Simulation summary

- β-cobalt(II) pyroarsenate (#12): r²SCAN+U calculated lowest direct bandgap 2.94 eV
- monoclinic palladous sulfate (PdSO4) (#15): r²SCAN+U calculated lowest direct bandgap 1.47 eV
- Tm4BeS7 (P63): HSE06 (remark: 4f levels left out) calculated lowest direct bandgap 2.37 eV
- cubic CsKCd2Cl6 (cesium potassium cadmium chloride) (#225): HSE06 calculated lowest direct bandgap 3.22 eV
- LiScS2 (R-3m): HSE06 calculated lowest direct bandgap 3.65 eV
- monoclinic K3Ag2O4 (potassium silver oxide) (#12): HSE06 calculated lowest direct bandgap 2.15 eV, density ρ 3.65 g cm⁻³
- TlAlO2 (Fd-3m): HSE06 calculated lowest direct bandgap 3.71 eV
- cubic magnesium fluorozirconate: HSE06 calculated lowest direct bandgap 9.18 eV
- K2BaPo2 (P-3m1): r²SCAN calculated lowest direct bandgap 2.02 eV
- cubic MgVMnH6 (magnesium vanadium manganese hydride) (#216): r²SCAN calculated lowest direct bandgap 0.40 eV
- monoclinic Y2ThGeSe3 (#9): HSE06 calculated lowest direct bandgap 0.79 eV
- hexagonal Na3LaMn3O3(AsO4)3 (#176): r²SCAN+U calculated lowest direct bandgap 1.77 eV
- hexagonal PbLuAgF6 (lead lutetium silver fluoride) (#174): PBE0 calculated lowest direct bandgap 6.53 eV, calculated SOC-corrected band gap 6.05 eV, decomposition energy ΔE_d (compound minus competing phases) 12 meV/atom
- monoclinic Na5Co3Mn2O10 (sodium cobalt manganese oxide) (#12): r²SCAN calculated lowest direct bandgap 0.96 eV
- HfZrO4 (P21): HSE06 calculated lowest direct bandgap 5.41 eV
- rhombohedral Ba2BiI (barium bismuth iodide) (#166): r²SCAN calculated lowest direct bandgap 1.27 eV
- orthorhombic Ag2SrSnS4 (silver strontium tin sulfide) (#23): HSE06 calculated lowest direct bandgap 1.99 eV, density ρ 4.70 g cm⁻³, decomposition energy ΔE_d (compound minus competing phases) 1 meV/atom
- K2PtSbAs (Amm2), no spin: r²SCAN calculated lowest direct bandgap 0.32 eV
- rhombohedral CsRbO (cesium rubidium oxide) (#160): HSE06 calculated lowest direct bandgap 2.84 eV
- orthorhombic CaLu2HfO6 (calcium lutetium hafnium oxide) (#31): HSE06 calculated lowest direct bandgap 4.78 eV
- FrInSe2 (C2/c): r²SCANh calculated lowest direct bandgap 2.95 eV, density ρ 5.20 g cm⁻³, decomposition energy ΔE_d (compound minus competing phases) -53 meV/atom
- monoclinic CeNbN3 (cerium niobium nitride) (#11): HSE06 calculated lowest direct bandgap 2.14 eV
- La4C3 (I-43d): HSE06 calculated lowest direct bandgap 0.87 eV
- tetragonal double perovskite Sr2GaSbO6: HSE06 calculated lowest direct bandgap 3.24 eV